Simulation summary

r²SCAN+rVV10 gives C13H12F3NO2 (P21) a mean Bader charge (C) of 0.36 e, a mean Bader charge (H) of 0.07 e, a mean Bader charge (O) of -1.19 e, a mean Bader charge (N) of -1.19 e and a mean Bader charge (F) of -0.68 e.